Br5InK4 [I4/m] / PBEsol / energy of formation: -1.6 eV per atom
CaCoSi(100) slab [P4/nmm], 17.4 Å thin film / PBEsol / density of states within about 0.2 eV of the Fermi level: 0.710 states/eV per atom
Cd3S3Te2Zn2(010) slab [Cm], 4.2 Å thin film / PBEsol / electron affinity: 3.5 eV
Ge2Te [P21/m] / r²SCAN+rVV10 / bulk modulus: 37 GPa
Mo2SSeTe2 [Cm], two-dimensional crystal, number of layers: 3 / r²SCAN+D3(BJ) / hole mass (harmonic mean over directions): 1.700 m_e
Hf2S4Se2Zr [P3m1], I replacing Se (ISe) (next to 3 Hf), 1 of 8 replaced / HSE06+D3(BJ) / substitution energy: 0.5 eV
CoPd(11-20) slab [P-6m2], 4.0 Å thin film / HSE12s (remark: doubtful: the cells may be in different spin or electronic states, so their differences needn't come from the stated change) / density of states within about 0.2 eV of the Fermi level: 0.178 states/eV per atom / spin polarisation near the Fermi level: 6.27 %
N3Si2Ti5 [Immm] / HSE06 / density of states within about 0.4 eV of the Fermi level: 0.458 states/eV per atom
Co3MoW2(110) slab [Pmm2], 6.4 Å thin film / AM05 (remark: doubtful: it includes the strain energy of another functional's geometry) / surface energy: 3.1 J/m²
Hf5Ti3Zn2 [Amm2] / r2SCAN / energy of formation: -0.1 eV per atom
F3Li2Rb(100) slab [I4/mmm], 3.9 Å thin film / HSE06 / electron affinity: 0.8 eV
Co5Mn(110) slab [P4/mmm], 5.2 Å thin film / r2SCAN / density of states within about 0.2 eV of the Fermi level: 0.576 states/eV per atom / spin polarisation near the Fermi level: -63.05 % / largest spin moment on one atom: 4.086 μB
As2Ga8P3Sb3 [P3m1], neutral Ga vacancy (VGa) (next to 4 P), 48-atom simulation cell, with respect to the elemental phases / PET-OMat-S (machine-learned potential) / defect formation energy: 3.6 eV
Li2CdGe [Fm-3m] / r²SCAN+rVV10 (remark: doubtful: it includes the strain energy of another functional's geometry) / energy of formation: -0.3 eV per atom
InO8V2Y [I-4m2] / PBEsol / hole mass (harmonic mean over directions): 3.745 m_e
WMoSTe3 [Pm], Cl substituting for Te (site 3 of 6), 1 in 12 / r²SCAN+D3(BJ) / density of states within about 0.4 eV of the Fermi level: 0.301 states/eV per atom
Al2CuHf2Ni3 [P3m1] / PET-OMat-S (machine-learned potential) (remark: without LO-TO splitting) / top optical phonon: 344 cm⁻¹
BaI4(100) slab [P-1], 11.5 Å thin film / HSE12 / ionization potential: 6.7 eV
Mo3NZn2(001) slab [P4132], 6.7 Å thin film / PBEsol / surface energy: 2.7 J/m²
CoNi3 [Imm2], (100) surface, 7.3 Å film / r2SCAN / net moment: 1.0 μB per atom
MoVC2 [P-3m1], (10-10) surface, 7.4 Å film / PBEsol / work function: 4.6 eV
C2SbSiTi4 [P-6m2], neutral Ti antisite on the Sb site (TiSb), 32-atom simulation cell, with respect to the elemental phases / PET-OMat-S (machine-learned potential) / defect formation energy: 0.2 eV
AlGaMn2Rh2Ti2 [P-4m2], neutral Ti vacancy (VTi) (site 1 of 2), 32-atom simulation cell, with respect to the elemental phases / PBEsol / defect formation energy: 2.4 eV
Al3Co5Fe4 [Imm2] / PBEsol / net moment: 1.2 μB per atom
Ga6N5P [R3] / DD-r²SCANH / calculated widest gap near the Fermi level: 2.615 eV / calculated gap between filled and empty levels: 2.615 eV
CuKTe [P-6m2], neutral K vacancy (VK), 24-atom simulation cell, with respect to the elemental phases / HSE06 (remark: doubtful: it includes the strain energy of another functional's geometry) / defect formation energy: 2.3 eV
AuBi4Pd(010) slab [P21/c], 10.2 Å thin film / r2SCAN / calculated band gap: 0.0 eV
AgF3 [Pnma] / PBEsol / volume: 16 Å³ per atom
Al8RhY2 [P4/mmm] / r2SCAN / energy of formation: -0.6 eV per atom
AlO6RuSr [P312] / MACE-MPA-0 (machine-learned potential) / volume: 14 Å³ per atom
fergusonite LuNbO4, Mn replacing Lu (MnLu), 1 of 4 replaced / PBEsol / net spin moment of the cell: 4 μB / largest spin moment on one atom: 3.300 μB
Sr3Al2Ge2 [Immm] / r²SCAN+rVV10 / density of states within about 0.2 eV of the Fermi level: 0.255 states/eV per atom